Computed values

TaWTe4, sheet, -1.5% biaxial strain in its plane by PET-OMat-S (machine-learned potential) => strain energy 4.368 meV per atom, mean in-plane 2D stress (positive = tensile) -1.317 N/m
nickel monosilicide (NiSi) (#59), uniaxial strain ∥ [100]: -2.25% by PET-OMat-S (machine-learned potential) => strain energy 1.574 meV per atom, uniaxial stress σ (positive in tension) -1.322 GPa
rutile (titanium(IV) oxide), +1.5% [001] uniaxial strain, lateral dimensions fixed by Buckingham (force field) => strain energy 3.078 meV per atom, uniaxial stress σ (positive in tension) 6.407 GPa
GeSi2 (#44), +0.8% (001) biaxial strain by GFN1-xTB (tight binding) => strain energy 1.096 meV per atom, mean biaxial stress (tension positive) 0.949 GPa
Ag6TeSe5 (#156), uniaxial strain ∥ [0001]: -0.75% by PET-OMat-S (machine-learned potential) => strain energy 0.328 meV per atom, uniaxial stress σ (positive in tension) -0.509 GPa
MgZn3O4 (#25), -2% (001) biaxial strain by GGA-PBEsol => strain energy 3.174 meV per atom, mean biaxial stress (tension positive) -2.120 GPa
rhombohedral bismuth iron oxide (#161), ε_biax = +1.5% in the (0001) plane, all other strains zero by GGA-PBEsol (remark: doubtful) => strain energy 5.305 meV per atom
SnHfSiO6 (#3), ε_biax = +2% in the (001) plane, all other strains zero by GGA-PBEsol => strain energy 7.204 meV per atom, mean biaxial stress (tension positive) 2.859 GPa
Ca3BN2Br3 (#155), ε_biax = +3% in the (0001) plane, all other strains zero by GGA-PBEsol => strain energy 6.744 meV per atom, mean biaxial stress (tension positive) 1.471 GPa
magnesium telluride (MgTe) (#225), +1.5% (001) biaxial strain by r²SCAN => strain energy 3.441 meV per atom, mean biaxial stress (tension positive) 1.459 GPa
Cr3Se4, sheet, -1% uniaxial strain along a shortest lattice vector by SevenNet-0 (machine-learned potential) => strain energy 0.406 meV per atom, σ_2D (uniaxial, tensile positive) -0.771 N/m
boron nitride (BN) (#42), uniaxial strain ∥ [001]: -2% by GFN1-xTB (tight binding) => strain energy 9.123 meV per atom, uniaxial stress σ (positive in tension) -15.83 GPa
W2MoSi6 (#12), +1.5% (001) biaxial strain by PET-MAD-S 1.6 (machine-learned potential) => strain energy 8.646 meV per atom, mean biaxial stress (tension positive) 6.667 GPa
high quartz (silicon(IV) oxide), uniaxial strain ∥ [0001]: -0.5% by r²SCAN => strain energy 0.142 meV per atom, uniaxial stress σ (positive in tension) -0.523 GPa
δ′-dititanium nitride (#141), +3% (001) biaxial strain by GFN1-xTB (tight binding) => strain energy 11.73 meV per atom, mean biaxial stress (tension positive) 4.736 GPa
NaSbSeTe, sheet, -1.2% uniaxial strain along a shortest lattice vector by SevenNet-l3i5 (machine-learned potential) => strain energy 0.468 meV per atom, σ_2D (uniaxial, tensile positive) -0.532 N/m
FeCo2Si6 (#164), +2% [0001] uniaxial strain, lateral dimensions fixed by PET-OMat-S (machine-learned potential) => strain energy 3.107 meV per atom, uniaxial stress σ (positive in tension) 3.822 GPa
GeSi14C (#156), +1.6% [11-20] uniaxial strain, lateral dimensions fixed by PET-OMat-S (machine-learned potential) => strain energy 2.307 meV per atom, uniaxial stress σ (positive in tension) 2.425 GPa
Na2MgGeO4 (#12), -3% (001) biaxial strain by GGA-PBEsol => strain energy 16.78 meV per atom, mean biaxial stress (tension positive) -8.976 GPa
InAlAsBi (#25), -2% (100) biaxial strain by GGA-PBEsol => strain energy 7.288 meV per atom, mean biaxial stress (tension positive) -1.917 GPa
TiNbVN3 (#44), +3% (100) biaxial strain by DFT-LDA (remark: doubtful) => strain energy 32.03 meV per atom
Sc3AlN4 (#166), -2.4% [0001] uniaxial strain, lateral dimensions fixed by PET-MAD-S 1.6+D3(BJ) (machine-learned potential) => strain energy 9.115 meV per atom, uniaxial stress σ (positive in tension) -11.98 GPa
VPt2Si3 (#26), -2.4% (001) biaxial strain by PET-OMAD-S (machine-learned potential) => strain energy 19.24 meV per atom, mean biaxial stress (tension positive) -9.415 GPa
full-Heusler TiFe2Sn, ε_biax = +1% in the (001) plane, all other strains zero by GGA-PBE => strain energy 3.522 meV per atom, mean biaxial stress (tension positive) 4.226 GPa